Relaxed structures from a DFT study of Nb (Im-3m); in tension along [111]

They can include metastable forms, forms that only their symmetry keeps from distorting, and reference structures, such as a clean host or a free molecule. Many lattices were held, and may come from another functional.

The crystal (Nb), relaxed in r2SCAN with its tensile strain held at 1% and its other strains free:
{"group": "R-3m", "cell": {"a": 4.65, "c": 2.889}, "sites": [["Nb", "3a", 0, 0, 0]]}

The crystal (Nb), relaxed in r2SCAN with its tensile strain held at 2.5% and its other strains free:
{"group": "R-3m", "cell": {"a": 4.62, "c": 2.932}, "sites": [["Nb", "3a", 0, 0, 0]]}

The crystal (Nb), relaxed in r2SCAN with its tensile strain held at 5% and its other strains free:
{"group": "R-3m", "cell": {"a": 4.567, "c": 3.004}, "sites": [["Nb", "3a", 0, 0, 0]]}

The crystal (Nb), relaxed in r2SCAN with its tensile strain held at 3.75% and its other strains free:
{"group": "R-3m", "cell": {"a": 4.594, "c": 2.968}, "sites": [["Nb", "3a", 0, 0, 0]]}

The crystal (Nb), relaxed in r2SCAN with its tensile strain held at 7.5% and its other strains free:
{"group": "R-3m", "cell": {"a": 4.524, "c": 3.075}, "sites": [["Nb", "3a", 0, 0, 0]]}

The crystal (Nb), relaxed in r2SCAN with its tensile strain held at 4.37% and its other strains free:
{"group": "R-3m", "cell": {"a": 4.581, "c": 2.986}, "sites": [["Nb", "3a", 0, 0, 0]]}

The crystal (Nb), relaxed in r2SCAN with its tensile strain held at 10% and its other strains free:
{"group": "R-3m", "cell": {"a": 4.49, "c": 3.147}, "sites": [["Nb", "3a", 0, 0, 0]]}

The crystal (Nb), relaxed in r2SCAN with its tensile strain held at 12.5% and its other strains free:
{"group": "R-3m", "cell": {"a": 4.461, "c": 3.218}, "sites": [["Nb", "3a", 0, 0, 0]]}

The crystal (Nb), relaxed in r2SCAN with its tensile strain held at 15% and its other strains free:
{"group": "R-3m", "cell": {"a": 4.437, "c": 3.29}, "sites": [["Nb", "3a", 0, 0, 0]]}

The crystal (Nb), relaxed in r2SCAN with its tensile strain held at 17.5% and its other strains free:
{"group": "R-3m", "cell": {"a": 4.413, "c": 3.361}, "sites": [["Nb", "3a", 0, 0, 0]]}

The crystal (Nb), relaxed in r2SCAN with its tensile strain held at 20% and its other strains free:
{"group": "R-3m", "cell": {"a": 4.391, "c": 3.433}, "sites": [["Nb", "3a", 0, 0, 0]]}

The crystal (Nb), relaxed in r2SCAN with its tensile strain held at 22.5% and its other strains free:
{"group": "R-3m", "cell": {"a": 4.372, "c": 3.504}, "sites": [["Nb", "3a", 0, 0, 0]]}

The crystal (Nb), relaxed in r2SCAN with its tensile strain held at 25% and its other strains free:
{"group": "R-3m", "cell": {"a": 4.353, "c": 3.576}, "sites": [["Nb", "3a", 0, 0, 0]]}

The crystal (Nb), relaxed in r2SCAN with its tensile strain held at 27.5% and its other strains free:
{"group": "R-3m", "cell": {"a": 4.334, "c": 3.648}, "sites": [["Nb", "3a", 0, 0, 0]]}

The crystal (Nb), relaxed in r2SCAN with its tensile strain held at 30% and its other strains free:
{"group": "R-3m", "cell": {"a": 4.315, "c": 3.719}, "sites": [["Nb", "3a", 0, 0, 0]]}

The crystal (Nb), relaxed in r2SCAN with its tensile strain held at 32.5% and its other strains free:
{"group": "R-3m", "cell": {"a": 4.298, "c": 3.791}, "sites": [["Nb", "3a", 0, 0, 0]]}

The crystal (Nb), relaxed in r2SCAN with its tensile strain held at 35% and its other strains free:
{"group": "R-3m", "cell": {"a": 4.277, "c": 3.862}, "sites": [["Nb", "3a", 0, 0, 0]]}

The crystal (Nb), relaxed in r2SCAN with its tensile strain held at 40% and its other strains free:
{"group": "R-3m", "cell": {"a": 4.223, "c": 4.005}, "sites": [["Nb", "3a", 0, 0, 0]]}

The crystal (Nb), relaxed in r2SCAN with its tensile strain held at 37.5% and its other strains free:
{"group": "R-3m", "cell": {"a": 4.253, "c": 3.934}, "sites": [["Nb", "3a", 0, 0, 0]]}

The crystal (Nb), relaxed in r2SCAN with its tensile strain held at 36.35% and its other strains free:
{"group": "R-3m", "cell": {"a": 4.264, "c": 3.901}, "sites": [["Nb", "3a", 0, 0, 0]]}

The crystal (Nb), relaxed in PBEsol with its tensile strain held at 1% and its other strains free:
{"group": "R-3m", "cell": {"a": 4.607, "c": 2.862}, "sites": [["Nb", "3a", 0, 0, 0]]}

The crystal (Nb), relaxed in PBEsol with its tensile strain held at 2.5% and its other strains free:
{"group": "R-3m", "cell": {"a": 4.577, "c": 2.905}, "sites": [["Nb", "3a", 0, 0, 0]]}

The crystal (Nb), relaxed in PBEsol with its tensile strain held at 5% and its other strains free:
{"group": "R-3m", "cell": {"a": 4.525, "c": 2.975}, "sites": [["Nb", "3a", 0, 0, 0]]}

The crystal (Nb), relaxed in PBEsol with its tensile strain held at 7.5% and its other strains free:
{"group": "R-3m", "cell": {"a": 4.485, "c": 3.046}, "sites": [["Nb", "3a", 0, 0, 0]]}

The crystal (Nb), relaxed in PBEsol with its tensile strain held at 3.75% and its other strains free:
{"group": "R-3m", "cell": {"a": 4.551, "c": 2.94}, "sites": [["Nb", "3a", 0, 0, 0]]}

The crystal (Nb), relaxed in PBEsol with its tensile strain held at 10% and its other strains free:
{"group": "R-3m", "cell": {"a": 4.452, "c": 3.117}, "sites": [["Nb", "3a", 0, 0, 0]]}

The crystal (Nb), relaxed in PBEsol with its tensile strain held at 12.5% and its other strains free:
{"group": "R-3m", "cell": {"a": 4.423, "c": 3.188}, "sites": [["Nb", "3a", 0, 0, 0]]}

The crystal (Nb), relaxed in PBEsol with its tensile strain held at 15% and its other strains free:
{"group": "R-3m", "cell": {"a": 4.399, "c": 3.259}, "sites": [["Nb", "3a", 0, 0, 0]]}

The crystal (Nb), relaxed in PBEsol with its tensile strain held at 17.5% and its other strains free:
{"group": "R-3m", "cell": {"a": 4.375, "c": 3.33}, "sites": [["Nb", "3a", 0, 0, 0]]}

The crystal (Nb), relaxed in PBEsol with its tensile strain held at 20% and its other strains free:
{"group": "R-3m", "cell": {"a": 4.353, "c": 3.4}, "sites": [["Nb", "3a", 0, 0, 0]]}

The crystal (Nb), relaxed in PBEsol with its tensile strain held at 22.5% and its other strains free:
{"group": "R-3m", "cell": {"a": 4.334, "c": 3.471}, "sites": [["Nb", "3a", 0, 0, 0]]}

The crystal (Nb), relaxed in PBEsol with its tensile strain held at 25% and its other strains free:
{"group": "R-3m", "cell": {"a": 4.316, "c": 3.542}, "sites": [["Nb", "3a", 0, 0, 0]]}

The crystal (Nb), relaxed in PBEsol with its tensile strain held at 27.5% and its other strains free:
{"group": "R-3m", "cell": {"a": 4.295, "c": 3.613}, "sites": [["Nb", "3a", 0, 0, 0]]}

The crystal (Nb), relaxed in PBEsol with its tensile strain held at 30% and its other strains free:
{"group": "R-3m", "cell": {"a": 4.276, "c": 3.684}, "sites": [["Nb", "3a", 0, 0, 0]]}

The crystal (Nb), relaxed in PBEsol with its tensile strain held at 32.5% and its other strains free:
{"group": "R-3m", "cell": {"a": 4.256, "c": 3.755}, "sites": [["Nb", "3a", 0, 0, 0]]}

The crystal (Nb), relaxed in PBEsol with its tensile strain held at 37.5% and its other strains free:
{"group": "R-3m", "cell": {"a": 4.203, "c": 3.896}, "sites": [["Nb", "3a", 0, 0, 0]]}

The crystal (Nb), relaxed in PBEsol with its tensile strain held at 35% and its other strains free:
{"group": "R-3m", "cell": {"a": 4.233, "c": 3.826}, "sites": [["Nb", "3a", 0, 0, 0]]}

The crystal (Nb), relaxed in RPBE with its tensile strain held at 1% and its other strains free:
{"group": "R-3m", "cell": {"a": 4.687, "c": 2.912}, "sites": [["Nb", "3a", 0, 0, 0]]}

The crystal (Nb), relaxed in RPBE with its tensile strain held at 2.5% and its other strains free:
{"group": "R-3m", "cell": {"a": 4.658, "c": 2.955}, "sites": [["Nb", "3a", 0, 0, 0]]}

The crystal (Nb), relaxed in RPBE with its tensile strain held at 5% and its other strains free:
{"group": "R-3m", "cell": {"a": 4.607, "c": 3.027}, "sites": [["Nb", "3a", 0, 0, 0]]}

The crystal (Nb), relaxed in RPBE with its tensile strain held at 7.5% and its other strains free:
{"group": "R-3m", "cell": {"a": 4.564, "c": 3.099}, "sites": [["Nb", "3a", 0, 0, 0]]}

The crystal (Nb), relaxed in RPBE with its tensile strain held at 10% and its other strains free:
{"group": "R-3m", "cell": {"a": 4.531, "c": 3.171}, "sites": [["Nb", "3a", 0, 0, 0]]}

The crystal (Nb), relaxed in RPBE with its tensile strain held at 12.5% and its other strains free:
{"group": "R-3m", "cell": {"a": 4.502, "c": 3.244}, "sites": [["Nb", "3a", 0, 0, 0]]}

The crystal (Nb), relaxed in RPBE with its tensile strain held at 15% and its other strains free:
{"group": "R-3m", "cell": {"a": 4.477, "c": 3.316}, "sites": [["Nb", "3a", 0, 0, 0]]}

The crystal (Nb), relaxed in RPBE with its tensile strain held at 17.5% and its other strains free:
{"group": "R-3m", "cell": {"a": 4.454, "c": 3.388}, "sites": [["Nb", "3a", 0, 0, 0]]}

The crystal (Nb), relaxed in RPBE with its tensile strain held at 20% and its other strains free:
{"group": "R-3m", "cell": {"a": 4.433, "c": 3.46}, "sites": [["Nb", "3a", 0, 0, 0]]}

The crystal (Nb), relaxed in RPBE with its tensile strain held at 22.5% and its other strains free:
{"group": "R-3m", "cell": {"a": 4.412, "c": 3.532}, "sites": [["Nb", "3a", 0, 0, 0]]}

The crystal (Nb), relaxed in RPBE with its tensile strain held at 25% and its other strains free:
{"group": "R-3m", "cell": {"a": 4.394, "c": 3.604}, "sites": [["Nb", "3a", 0, 0, 0]]}

The crystal (Nb), relaxed in RPBE with its tensile strain held at 27.5% and its other strains free:
{"group": "R-3m", "cell": {"a": 4.375, "c": 3.676}, "sites": [["Nb", "3a", 0, 0, 0]]}

The crystal (Nb), relaxed in RPBE with its tensile strain held at 30% and its other strains free:
{"group": "R-3m", "cell": {"a": 4.355, "c": 3.748}, "sites": [["Nb", "3a", 0, 0, 0]]}

The crystal (Nb), relaxed in RPBE with its tensile strain held at 32.5% and its other strains free:
{"group": "R-3m", "cell": {"a": 4.337, "c": 3.82}, "sites": [["Nb", "3a", 0, 0, 0]]}

The crystal (Nb), relaxed in RPBE with its tensile strain held at 37.5% and its other strains free:
{"group": "R-3m", "cell": {"a": 4.289, "c": 3.964}, "sites": [["Nb", "3a", 0, 0, 0]]}

The crystal (Nb), relaxed in RPBE with its tensile strain held at 40% and its other strains free:
{"group": "R-3m", "cell": {"a": 4.256, "c": 4.036}, "sites": [["Nb", "3a", 0, 0, 0]]}

The crystal (Nb), relaxed in RPBE with its tensile strain held at 35% and its other strains free:
{"group": "R-3m", "cell": {"a": 4.315, "c": 3.892}, "sites": [["Nb", "3a", 0, 0, 0]]}
